Calculated properties

At the r²SCAN level, monoclinic V$_3$O [No. 12] shows a magnetic moment per atom of 0.00 μ_B/atom.